First-principles data

1. B1 magnesium oxide, Sc replacing Mg adjacent to a Mg vacancy (ScMg–VMg), charge 0, spin 1/2, about Cs symmetry, nucleus: O with 5 Mg at 2.00 to 2.06 Å, 3.06 Å from the atom with the most spin, mean of 2 alike: PBEsol on HSE06 geometries (remark: HSE06, which gave the structure, may spread the hole too far) isotropic ¹⁷O hyperfine coupling a -2.60 MHz, axial ¹⁷O hyperfine coupling b (A∥ = a + 2b) -9.51 MHz, quadrupole coupling eQVzz/h of ¹⁷O 0.99 MHz, net spin on the atom (in its Voronoi cell) 0.063 electrons
2. HfZrO4 (space group Pc), Sc on Hf's site, polar orthorhombic phase, Hf and Zr in alternate (001) planes, charge 0, spin 1/2, about C1 symmetry, nucleus: O with 1 Hf at 2.02 Å, 1 Zr at 2.12 Å and 1 Sc at 2.16 Å, 2.69 Å from the atom with the most spin: PBEsol on HSE06 geometries (remark: a lower, rearranged state exists) isotropic ¹⁷O hyperfine coupling a -5.06 MHz, axial ¹⁷O hyperfine coupling b (A∥ = a + 2b) -14.1 MHz, net spin on the atom (in its Voronoi cell) 0.091 electrons
3. monoclinic ZrO2 (space group P21/c), Ga on Zr's site next to Ti on Zr's site, charge 0, spin 1/2, about C1 symmetry, nucleus: O with 1 Ti at 1.96 Å and 1 Zr at 2.15 Å, with the most spin: HSE06 (remark: a lower, rearranged state exists) isotropic ¹⁷O hyperfine coupling a -49.2 MHz, axial ¹⁷O hyperfine coupling b (A∥ = a + 2b) -124 MHz, quadrupole coupling eQVzz/h of ¹⁷O -13.7 MHz, field-gradient asymmetry η 0.40, net spin on the atom (in its Voronoi cell) 0.819 electrons, net s spin on the atom (in its PAW sphere) 0.012 electrons
4. hexagonal La2O3 (space group P-3m1), Mn on La's site, charge -1, spin 5/2, about C3v symmetry, nucleus: O with 5 La at 2.43 to 2.81 Å, 3.4 Å from the atom with the most spin, mean of 3 alike: HSE06 isotropic ¹⁷O hyperfine coupling a -0.84 MHz, axial ¹⁷O hyperfine coupling b (A∥ = a + 2b) -0.48 MHz, quadrupole coupling eQVzz/h of ¹⁷O 1.19 MHz, field-gradient asymmetry η 0.22, net spin on the atom (in its Voronoi cell) 0.010 electrons, net s spin on the atom (in its PAW sphere) 0.001 electrons
5. wurtzite zinc oxide (space group P6₃mc, hexagonal), S replacing O adjacent to a Zn vacancy (SO–VZn), charge -1, spin 1/2, about Cs symmetry, nucleus: O with 3 Zn at 1.90 Å, 2.99 Å from the atom with the most spin: PBEsol on HSE06 geometries (remark: this charge is never the stable one) isotropic ¹⁷O hyperfine coupling a -13.2 MHz, axial ¹⁷O hyperfine coupling b (A∥ = a + 2b) -16.1 MHz, quadrupole coupling eQVzz/h of ¹⁷O 2.78 MHz, net spin on the atom (in its Voronoi cell) 0.105 electrons
6. monoclinic HfO2 (space group P21/c), Y on Hf's site next to interstitial Cu, charge +1, spin 1/2, about C1 symmetry, nucleus: O with 1 Cu at 1.92 Å and 3 Hf at 2.14 to 2.21 Å, 1.92 Å from the atom with the most spin: HSE06 isotropic ¹⁷O hyperfine coupling a -40.5 MHz, axial ¹⁷O hyperfine coupling b (A∥ = a + 2b) -16.4 MHz, quadrupole coupling eQVzz/h of ¹⁷O -3.19 MHz, field-gradient asymmetry η 0.89, net spin on the atom (in its Voronoi cell) 0.090 electrons, net s spin on the atom (in its PAW sphere) 0.005 electrons
7. cubic yttrium oxide, Si replacing Y adjacent to Zr replacing Y (SiY–ZrY), charge +1, spin 1/2, on the Y site with 6 O at a mean 2.28 Å and the Y site with 6 O at a mean 2.28 Å, about C1 symmetry, nucleus: O with 1 Zr at 2.14 Å and 3 Y at 2.29 to 2.36 Å, 2.14 Å from the atom with the most spin: r2SCAN on HSE06 geometries (remark: this charge is never the stable one; in a test radical the isotropic part was over 25% off the all-electron value) isotropic ¹⁷O hyperfine coupling a -11.7 MHz, axial ¹⁷O hyperfine coupling b (A∥ = a + 2b) -2.76 MHz
8. corundum (alumina), C replacing O adjacent to Ga replacing Al (CO–GaAl), charge +1, spin 1/2, about C1 symmetry, nucleus: O with 1 C at 1.52 Å and 3 Al at 1.86 to 2.08 Å, 1.52 Å from the atom with the most spin: PBEsol on HSE06 geometries (remark: this charge is never the stable one) isotropic ¹⁷O hyperfine coupling a -1.57 MHz, axial ¹⁷O hyperfine coupling b (A∥ = a + 2b) -7.95 MHz, quadrupole coupling eQVzz/h of ¹⁷O -8.33 MHz, net spin on the atom (in its Voronoi cell) 0.040 electrons